First-principles data

## amorphous Zn0.75Sn0.2In0.05O1.225
r²SCAN with HSE06's shift results
remark: a learned potential made the glass
real part of the refractive index at 633 nm: 2.085

## amorphous La0.39Hf0.33Zr0.28O1.805
r²SCAN with HSE06's shift results
remark: a learned potential made the glass
calculated Tauc-plot optical bandgap: 5.39 eV
real part of the refractive index at 633 nm: 2.104

## amorphous As36S64
DFT (r2SCAN) results
remark: a learned potential made the glass
static dielectric constant: 8.73

## amorphous Zn0.46In0.26Si0.15Ga0.13O1.345
r²SCAN+rVV10 results
remark: a learned potential made the glass
ρ: 5.419 g/cm3
E-modulus: 95.4 GPa
cation coordination number (mean): 4.60
mean bond distance: 1.982 Å
formation energy per atom (E_form): -1.96 eV/atom

## amorphous As17Sb27Se44Si12
r²SCAN with HSE06's shift results
remark: a learned potential made the glass; this method failed a lab check: Tauc gap, between like materials
calculated Tauc-plot optical bandgap: 1.19 eV

## amorphous Al56Ba44 oxynitride with 23% N
DFT (r2SCAN) results
remark: a learned potential made the glass
static dielectric constant: 13.2

## amorphous SiOxNy (N/(N+O) = 0.59)
r²SCAN+rVV10 results
remark: a learned potential made the glass
ρ: 2.794 g/cm3
E-modulus: 174 GPa
cation coordination number (mean): 4.00
mean bond distance: 1.704 Å
formation energy per atom (E_form): -1.70 eV/atom

## amorphous Si9Se91
DFT (r2SCAN) results
remark: a learned potential made the glass
static dielectric constant: 8.14

## amorphous Zr0.64Hf0.16Al0.12Si0.08OxNy (N/(N+O) = 0.45)
DFT (r2SCAN) results
remark: a learned potential made the glass
static dielectric constant: 24.8

## amorphous B37Si27Ba18P18 oxide
r²SCAN+rVV10 results
remark: a learned potential made the glass
ρ: 3.002 g/cm3
E-modulus: 46.4 GPa
cation coordination number (mean): 4.47
mean bond distance: 1.949 Å
formation energy per atom (E_form): -2.79 eV/atom

## amorphous Ge30Sb19Sn12Te39
r²SCAN+rVV10 results
remark: a learned potential made the glass
ρ: 5.798 g/cm3
E-modulus: 31.6 GPa
mean coordination number ⟨r⟩: 3.11
mean bond distance: 2.787 Å
formation energy per atom (E_form): 0.0294 eV/atom

## amorphous Si0.84Al0.16O1.92
r²SCAN+rVV10 results
remark: a learned potential made the glass
ρ: 2.311 g/cm3
E-modulus: 69.1 GPa
cation coordination number (mean): 4.00
mean bond distance: 1.639 Å
formation energy per atom (E_form): -2.97 eV/atom